Calculated properties

| compound | system | method | remark | result |
|---|---|---|---|---|
| clean 2-layer Ge/Si(001)-2×1 | neutral In atom on Si's site, slab model with a 2.36 nm² lateral cell | HSE06-D3(BJ)//r²SCAN+rVV10 | r2SCAN+rVV10 missed its lab check; its electronic state is in doubt | E_seg(9→3), inter-row site, negative = favourable -0.65 eV; ΔE_seg (L9 → L4, trough site between dimer rows), <0 favourable -0.42 eV; segregation energy from the ninth to the sixth atomic layer, negative if favourable -0.09 eV |
| Si(001)-(2×1):Cl | neutral S atom on Si's site, slab model with a 2.36 nm² lateral cell | r²SCAN+rVV10 | this method missed its lab check | E_seg(9→3), inter-row site, negative = favourable 0.15 eV; ΔE_seg (L9 → L4, trough site between dimer rows), <0 favourable 0.04 eV; segregation energy from layer 9 to layer 4 (beneath a dimer row), negative if favorable -0.11 eV; segregation energy from the ninth to the sixth atomic layer, negative if favourable 0.00 eV; segregation energy from the ninth atomic layer to the top atomic layer, with that site's Cl gone to the gas as ½ Cl2 (negative if favourable) 0.39 eV |